Formula & Space group & Method & Result \\
\hline
MnAgTl2Te4 & I-42m & HSE12s & cell volume per atom 36.5 Å3/atom \\
Cu2CdGeTe4 & I-42m & optB88-vdW & calculated energy gap 0.00 eV \\
BaHgGe & P63/mmc & SG4 & enthalpy of formation -0.57 eV atom⁻¹ \\
TaAg5Zn4 & P4/mmm & HSEsol & mean density of states in a window of roughly ±0.2 eV centred on E$_{F}$ 0.290 states/eV per atom \\